Calculated properties

| crystal | system | functional | remark | result |
|---|---|---|---|---|
| Ti-doped m-Hf0.25Zr0.75O2 (P21/c), 6.25 cat% Ti | zero stress, one Zr23Hf7Ti2O64 special quasirandom structure (SQS) | GGA-PBEsol | - | direction-averaged clamped-strain static permittivity 21.2; minimum principal static dielectric constant (clamped, constant strain) 17.0; intermediate principal static κ at fixed strain 22.1; ε_max^S (static, largest principal value) 24.6 |
| cation-codoped polar orthorhombic HfO2 containing Sr (3.12% of cation sites) and Nb (6.25% of cation sites) | zero stress, one Hf29Nb2SrO64 special quasirandom structure (SQS) | r2SCAN+rVV10 | - | direction-averaged clamped-strain static permittivity 22.4; static dielectric constant along the long a axis at fixed strain 20.0; static dielectric constant along b at fixed strain 24.6; εcc(0) at fixed strain, c being the polar axis 22.5 |
| lanthanum-doped HfO2 in the polar Pca2_1 phase, La on 12.5% of cation sites with compensating V_O on 3.12% of O sites | (001) growth plane, +2% biaxial strain, disorder represented by a single quasi-random Hf28La4O62 supercell | r2SCAN+rVV10 | not checked against measurements; the polar phase is strongly distorted | direction-averaged clamped-strain static permittivity 25.9; ε⊥ (static, normal to the film plane, fixed strain) 27.9; ε∞ (mean) 4.64; static dielectric constant along the long a axis at fixed strain 22.3; static dielectric constant along b at fixed strain 27.6; εcc(0) at fixed strain, c being the polar axis 27.9 |
| polar orthorhombic (Pca21) ZrO2 with Sn on 6.25% of the cation sites | (111) film at 0% biaxial strain, one quasi-random Zr30Sn2O64 cell | r2SCAN+rVV10 | not checked against measurements | direction-averaged clamped-strain static permittivity 24.9; ε⊥ (static, normal to the film plane, fixed strain) 24.4; ε∞ (mean) 5.03; static dielectric constant along the long a axis at fixed strain 20.8; static dielectric constant along b at fixed strain 26.3; εcc(0) at fixed strain, c being the polar axis 27.6 |
| Sc,H-codoped t-HfO2 (P42/nmc) with 6.25% Sc on the cation sublattice and 3.12% H on the anion sublattice | zero stress, one Hf30Sc2O62H2 special quasirandom structure (SQS) | r²SCAN | the same calculation in r2SCAN+rVV10 missed its lab check; the cell is held, and may deform if free | direction-averaged clamped-strain static permittivity 60.6; minimum principal static dielectric constant (clamped, constant strain) 18.0; intermediate principal static κ at fixed strain 63.8; ε_max^S (static, largest principal value) 100.1 |
| SrHfO3 (perovskite, 8 f.u. cell, 1 Na in place of Sr, 1 F in place of O) | most stable configuration found, fully relaxed, Pm symmetry, pseudocubic a ≤ b ≤ c, clamped single-domain values at 0 K | LDA | the same calculation in r2SCAN+rVV10 missed its lab check | avg. static dielectric constant κ 26.6; a-axis static dielectric constant 27.8; b-axis static k value 26.5; c-axis static dielectric constant 25.5 |
| HfO2 (tetragonal, P42/nmc) with [Y] = 6.25% of cation sites, compensating [V_O] = 1.56% of O sites and the dopants filling consecutive cation planes normal to the FE-phase b axis one by one | no external stress, supercell composition Hf30Y2O63 | r²SCAN | the same calculation in r2SCAN+rVV10 missed its lab check; the tetragonal cell is distorted, and is tetragonal only on average; the cell is held, and may deform if free; functionals disagree widely | direction-averaged clamped-strain static permittivity 62.6; minimum principal static dielectric constant (clamped, constant strain) 20.1; intermediate principal static κ at fixed strain 56.6; ε_max^S (static, largest principal value) 111.1 |
| (Mg, W) co-doped CaTiO3 perovskite (1 Mg and 1 W on Ti sites per 8 f.u.) | most favorable arrangement found, cell and ions relaxed, space group P1, pseudo-cubic axes with a ≤ b ≤ c, monodomain fixed-strain response at 0 K | r2SCAN+rVV10 with PBEsol's Born charges and ε∞ | this method missed its lab check; functionals disagree over twofold along one direction; the cell is polar, so this may be a frozen ferroelectric's response; r2SCAN+rVV10 overestimates undoped CaTiO3's permittivity | avg. static dielectric constant κ 167; a-axis static dielectric constant 110; b-axis static k value 247; c-axis static dielectric constant 145 |
| rutile TiO2 with 1 Ga for Ti and 1 Cl for O in 16 formula units | lowest arrangement found, stress-free, space group Cm, the ideal rutile cell's axes a ≤ b, single domain at 0 K and fixed strain | GGA-PBEsol | the same calculation in r2SCAN+rVV10 missed its lab check; the rutile cell can't hold a distortion that may lower it; the cell is polar, so this may be a frozen ferroelectric's response; undoped rutile TiO2 comes out much too soft | avg. static dielectric constant κ 157; a-axis static dielectric constant 104; b-axis static k value 104; c-axis static dielectric constant 262 |
| (Bi, Na) co-doped SrHfO3 perovskite (1 Bi and 1 Na on Sr sites per 8 f.u.) | most stable configuration found, fully relaxed, Pm symmetry, pseudocubic a ≤ b ≤ c, clamped single-domain values at 0 K | LDA | the same calculation in r2SCAN+rVV10 missed its lab check; functionals give different space groups; the cell is polar, so this may be a frozen ferroelectric's response | avg. static dielectric constant κ 44.5; a-axis static dielectric constant 36.4; b-axis static k value 41.0; c-axis static dielectric constant 56.1 |
| rutile-phase TiO2 doped substitutionally with 1 Y in place of Ti and interstitially with 1 Li per 16 formula units | minimum-energy configuration among those tried, relaxed to σ = 0, SG P1, ideal rutile axes a ≤ b, one domain, 0 K, constant strain | r2SCAN+rVV10 with PBEsol's Born charges and ε∞ | this method missed its lab check; the rutile cell can't hold a distortion that may lower it; undoped rutile TiO2 comes out much too soft | avg. static dielectric constant κ 148; a-axis static dielectric constant 117; b-axis static k value 120; c-axis static dielectric constant 207 |
| t-phase Hf0.5Zr0.5O2 (space group P42/nmc) with 9.38 cation% Y and 9.38 cation% V | zero stress, one Hf13Zr13Y3V3O64 special quasirandom structure (SQS) | r²SCAN | the same calculation in r2SCAN+rVV10 missed its lab check | direction-averaged clamped-strain static permittivity 41.0; minimum principal static dielectric constant (clamped, constant strain) 24.9; intermediate principal static κ at fixed strain 41.9; ε_max^S (static, largest principal value) 56.3 |
| magnesium and tantalum co-doped ZrO2, monoclinic P21/c polymorph, 6.25% and 12.5% of cation sites respectively | zero stress, one Zr26Ta4Mg2O64 special quasirandom structure (SQS) | r2SCAN+rVV10 | - | direction-averaged clamped-strain static permittivity 20.3; minimum principal static dielectric constant (clamped, constant strain) 16.6; intermediate principal static κ at fixed strain 21.2; ε_max^S (static, largest principal value) 23.1 |
| perovskite CaTiO3 with 2 In for Ti and 1 O vacancy in 8 formula units | lowest arrangement found, stress-free, space group P1, pseudocubic axes a ≤ b ≤ c, single domain at 0 K and fixed strain | r2SCAN+rVV10 with PBEsol's Born charges and ε∞ | this method missed its lab check; the cell is polar, so this may be a frozen ferroelectric's response; r2SCAN+rVV10 overestimates undoped CaTiO3's permittivity | avg. static dielectric constant κ 67.7; a-axis static dielectric constant 78.3; b-axis static k value 72.1; c-axis static dielectric constant 52.6 |
| tetragonal P42/nmc ZrO2 with Al substituting 12.5% of the cation sites and charge-compensating vacancies on 3.12% of the O sites | Zr28Al4O62 SQS supercell, one configuration, matched to the polar phase's (111) plane at -2% biaxial strain, own lowest-energy orientation | r2SCAN+rVV10 | this method missed its lab check; the tetragonal cell is distorted, and is tetragonal only on average | direction-averaged clamped-strain static permittivity 26.8; out-of-plane static dielectric constant (constant strain, fourfold axis ~55° from the surface normal) 26.9; minimum principal static dielectric constant (clamped, constant strain) 22.3; intermediate principal static κ at fixed strain 27.8; ε_max^S (static, largest principal value) 30.4 |
| tetragonal (P42/nmc) Hf0.5Zr0.5O2 with La on 6.25% of the cation sites, Gd on 6.25% of the cation sites and compensating vacancies on 3.12% of the O sites | stress-free, one quasi-random Hf14Zr14La2Gd2O62 cell | GGA-PBEsol | the same calculation in r2SCAN+rVV10 missed its lab check; the tetragonal cell is distorted, and is tetragonal only on average | direction-averaged clamped-strain static permittivity 39.2; minimum principal static dielectric constant (clamped, constant strain) 26.1; intermediate principal static κ at fixed strain 37.7; ε_max^S (static, largest principal value) 53.7 |
| Y,Ce-codoped t-HfO2 (P42/nmc) with 6.25% Y and 3.12% Ce on the cation sublattice and 1.56% of O sites vacant for charge compensation | zero stress, one Hf29Y2CeO63 special quasirandom structure (SQS) | GGA-PBEsol | the same calculation in r2SCAN+rVV10 missed its lab check; the tetragonal cell is distorted, and is tetragonal only on average; linear only in small fields | direction-averaged clamped-strain static permittivity 38.1; minimum principal static dielectric constant (clamped, constant strain) 23.1; intermediate principal static κ at fixed strain 39.7; ε_max^S (static, largest principal value) 51.6 |
| perovskite BaZrO3 with 2 Er for Zr and 1 O vacancy in 8 formula units | lowest arrangement found, stress-free, space group Pmm2, pseudocubic axes a ≤ b ≤ c, single domain at 0 K and fixed strain | GGA-PBEsol | the same calculation in r2SCAN+rVV10 missed its lab check; the cell is polar, so this may be a frozen ferroelectric's response | avg. static dielectric constant κ 43.9; a-axis static dielectric constant 50.0; b-axis static k value 41.5; c-axis static dielectric constant 40.1 |
| SrTiO3/SrHfO3 superlattice (perovskite structure, (110) orientation) | 2/2 superlattice, fully relaxed, space group Pc, pseudocubic axes with a ≤ b, single domain, 0 K, clamped strain | GGA-PBEsol | the same calculation in r2SCAN+rVV10 missed its lab check; the cell is polar, so this may be a frozen ferroelectric's response; omits the quantum motion that keeps real SrTiO3 non-polar | avg. static dielectric constant κ 52.4; static k value (out of plane) 66.9; a-axis static dielectric constant 63.4; b-axis static k value 63.4; c-axis static dielectric constant 30.3 |
| BaTiO3/BaSnO3 superlattice (perovskite structure, (001) orientation) | 2 and 2 cation planes in turn, stress-free, space group Amm2, pseudocubic axes a ≤ b, single domain at 0 K and fixed strain | LDA | the same calculation in r2SCAN+rVV10 missed its lab check; its symmetry isn't settled | avg. static dielectric constant κ 27.9; static k value (out of plane) 30.5; a-axis static dielectric constant 26.5; b-axis static k value 26.5; c-axis static dielectric constant 30.5 |
| Sn-substituted Hf0.5Zr0.5O2 with the tetragonal P42/nmc structure and an Sn cation fraction of 6.25% | Hf15Zr15Sn2O64 SQS supercell, one configuration, matched to the polar phase's (111) plane at +2% biaxial strain, own lowest-energy orientation | r²SCAN | the same calculation in r2SCAN+rVV10 missed its lab check; the tetragonal cell is distorted, and is tetragonal only on average | direction-averaged clamped-strain static permittivity 46.4; out-of-plane static dielectric constant (constant strain, fourfold axis ~55° from the surface normal) 28.8; minimum principal static dielectric constant (clamped, constant strain) 17.5; intermediate principal static κ at fixed strain 33.8; ε_max^S (static, largest principal value) 87.9 |
| CaTiO3 (perovskite, 8 f.u. cell, 1 Na in place of Ca, 1 Nb in place of Ti) | constant-strain, single-domain values at 0 K for one stress-free quasirandom P1 structure, pseudocubic axes ordered a ≤ b ≤ c | LDA | the same calculation in r2SCAN+rVV10 missed its lab check; the perovskite cell's tilts and polarity may come from its cation order; the cell is polar, so this may be a frozen ferroelectric's response; r2SCAN+rVV10 overestimates undoped CaTiO3's permittivity | avg. static dielectric constant κ 162; a-axis static dielectric constant 151; b-axis static k value 235; c-axis static dielectric constant 100 |
| tetragonal P42/nmc Hf0.5Zr0.5O2 with Sr substituting 6.25% of the cation sites and charge-compensating vacancies on 3.12% of the O sites | Hf15Zr15Sr2O62 SQS supercell, one configuration, matched to the polar phase's (001) plane at +2% biaxial strain, own lowest-energy orientation | r2SCAN+rVV10 | this method missed its lab check; the tetragonal cell is distorted, and is tetragonal only on average | direction-averaged clamped-strain static permittivity 30.9; clamped out-of-plane static dielectric constant with the c axis lying in the film plane 35.6; minimum principal static dielectric constant (clamped, constant strain) 23.6; intermediate principal static κ at fixed strain 31.0; ε_max^S (static, largest principal value) 38.1 |
| P21/c-phase ZrO2 with 3.12% of cation sites Y, 3.12% of cation sites Gd and 1.56% of O sites vacant to compensate charge | zero stress, one Zr30YGdO63 special quasirandom structure (SQS) | HSE | - | direction-averaged clamped-strain static permittivity 19.1; minimum principal static dielectric constant (clamped, constant strain) 16.5; intermediate principal static κ at fixed strain 19.5; ε_max^S (static, largest principal value) 21.2 |
| tetragonal (P42/nmc) HfO2 with Y on 3.12% of the cation sites and P on 3.12% of the cation sites | stress-free, one quasi-random Hf30YPO64 cell | LDA | the same calculation in r2SCAN+rVV10 missed its lab check; the cell is held, and may deform if free | direction-averaged clamped-strain static permittivity 41.9; minimum principal static dielectric constant (clamped, constant strain) 25.0; intermediate principal static κ at fixed strain 47.9; ε_max^S (static, largest principal value) 52.8 |
| BaTiO3/BaZrO3 superlattice (perovskite structure, (110) orientation) | 2 and 2 cation planes in turn, stress-free, space group Pma2, pseudocubic axes a ≤ b, single domain at 0 K and fixed strain | GGA-PBEsol | the same calculation in r2SCAN+rVV10 missed its lab check; the cell is polar, so this may be a frozen ferroelectric's response | avg. static dielectric constant κ 77.0; static k value (out of plane) 89.8; a-axis static dielectric constant 99.1; b-axis static k value 99.1; c-axis static dielectric constant 32.8 |
| potassium-doped Hf0.5Zr0.5O2 in the polar Pca2_1 phase, K on 6.25% of cation sites with compensating V_O on 4.69% of O sites | zero stress, one Hf15Zr15K2O61 special quasirandom structure (SQS) | HSE | a more distorted form of the stress-free polar phase is lower | direction-averaged clamped-strain static permittivity 22.3; static dielectric constant along the long a axis at fixed strain 20.1; static dielectric constant along b at fixed strain 22.9; εcc(0) at fixed strain, c being the polar axis 23.9 |
| polar orthorhombic HfO2 whose cation sites are 12.5% La and 6.25% Si, with 3.12% of the O sites vacant to compensate | zero stress, one Hf26La4Si2O62 special quasirandom structure (SQS) | HSE | - | direction-averaged clamped-strain static permittivity 23.2; static dielectric constant along the long a axis at fixed strain 21.2; static dielectric constant along b at fixed strain 24.7; εcc(0) at fixed strain, c being the polar axis 23.8 |
| tetragonal-phase Hf0.5Zr0.5O2 (P42/nmc) with substitutional nitrogen on 3.12% of the anion sublattice and 1.56% of oxygen sites left empty as compensating vacancies | Hf16Zr16O61N2 SQS supercell, one configuration, matched to the polar phase's (111) plane at +2% biaxial strain, own lowest-energy orientation | LDA | the same calculation in r2SCAN+rVV10 missed its lab check; the tetragonal cell is distorted, and is tetragonal only on average; linear only in small fields | direction-averaged clamped-strain static permittivity 37.4; out-of-plane static dielectric constant (constant strain, fourfold axis ~55° from the surface normal) 35.9; minimum principal static dielectric constant (clamped, constant strain) 21.4; intermediate principal static κ at fixed strain 39.4; ε_max^S (static, largest principal value) 51.5 |
| Y,H-codoped t-Hf0.5Zr0.5O2 (P42/nmc) with 6.25% Y on the cation sublattice and 3.12% H on the anion sublattice | zero stress, one Hf15Zr15Y2O62H2 special quasirandom structure (SQS) | LDA | the same calculation in r2SCAN+rVV10 missed its lab check; functionals disagree widely | direction-averaged clamped-strain static permittivity 40.1; minimum principal static dielectric constant (clamped, constant strain) 21.6; intermediate principal static κ at fixed strain 45.3; ε_max^S (static, largest principal value) 53.4 |
| BaTiO3 (perovskite, 8 f.u. cell, 1 Sc in place of Ti, 1 F in place of O) | lowest-energy ordering found, stress-free Cm structure, pseudocubic setting with a ≤ b ≤ c, clamped single-domain response at 0 K | r2SCAN+rVV10 with PBEsol's Born charges and ε∞ | this method missed its lab check; the cell is polar, so this may be a frozen ferroelectric's response | avg. static dielectric constant κ 43.3; a-axis static dielectric constant 50.6; b-axis static k value 50.6; c-axis static dielectric constant 28.7 |
| C-substituted perovskite SrZrO3 (1 C on Zr sites per 8 formula units) | stress-free, space group P1, pseudocubic axes a ≤ b ≤ c, single domain at 0 K and fixed strain | r2SCAN+rVV10 with PBEsol's Born charges and ε∞ | this method missed its lab check | avg. static dielectric constant κ 27.0; a-axis static dielectric constant 27.3; b-axis static k value 25.8; c-axis static dielectric constant 28.0 |